DFT results

Formula; Symmetry; Functional; Result
Pd₄Te; P4̄2₁c; r²SCAN; "electric field gradient V_zz at Pd 5.31 ×10²¹ V/m²; EFG asymmetry (Pd) 0.40; Pd NQCC (absolute value) 84.8 MHz; highest nuclear quadrupole resonance frequency of palladium 24.7 MHz; electric field gradient V_zz at Te 1.16 ×10²¹ V/m²; EFG asymmetry (Te) 0.00"
AuSr₆As₂N; P2₁/c; r²SCAN+rVV10; average volume per atom 30 Å³/atom